At the r²SCAN+rVV10 level, MoCl5 adsorbed on a full inhibitor layer of hexanethiol (bound by HexSH → C6H13* + S* + ½ H2; 2.6 per nm²) on clean (110) surface of molybdenum (surface cell area 1.54 nm²) (remark: the adsorbed precursor is ionized, so this holds only at about one per cell) shows a d$_{min}$(Cl_molecule–H_inhibitor) of 2.38 Å, a precursor Mo height relative to the top of the undisturbed layer (highest heavy atom) of -0.8 Å and a net molecular charge in the adsorbed state (Bader partitioning) of -0.85 e.
According to r²SCAN+rVV10, MoCl5 adsorbed on a full inhibitor layer of acetylacetone (enol) (bound by Hacac + OH* → C5H7O2* + H2O; 3.6 per nm²) on a-Al$_2$O$_3$ with an OH site density of 7.2 sites/nm² (surface cell area 1.11 nm²) (remark: one patch of a glass that a learned potential made; the adsorbed precursor is ionized, so this holds only at about one per cell; the slab has a lower form) has a d$_{min}$(Cl_molecule–H_inhibitor) of 2.47 Å, a precursor Mo height relative to the top of the undisturbed layer (highest heavy atom) of 1.7 Å and a net molecular charge in the adsorbed state (Bader partitioning) of -0.45 e.
According to r²SCAN+rVV10, MoOCl4 adsorbed on a full inhibitor layer of acetic acid (bound by AcOH → C2H3O2* + ½ H2; 5.6 per nm²) on bare (100) face of TiN (surface cell area 1.78 nm²) (remark: the adsorbed precursor is ionized, so this holds only at about one per cell) has a d$_{min}$(Cl_molecule–H_inhibitor) of 2.75 Å, a precursor Mo height relative to the top of the undisturbed layer (highest heavy atom) of 2.1 Å and a net molecular charge in the adsorbed state (Bader partitioning) of -0.91 e.
At the r²SCAN+rVV10 level, MoCl5 adsorbed on a full inhibitor layer of butyltrihydroxysilane (bound by Si(nBu)(OH)3 → SiC4H11O3* + ½ H2; 5.4 per nm²) on clean (110) surface of tungsten (surface cell area 1.48 nm²) (remark: the adsorbed precursor is ionized, so this holds only at about one per cell) shows a d$_{min}$(Cl_molecule–H_inhibitor) of 2.66 Å, a precursor Mo height relative to the top of the undisturbed layer (highest heavy atom) of 1.9 Å and a net molecular charge in the adsorbed state (Bader partitioning) of -0.71 e.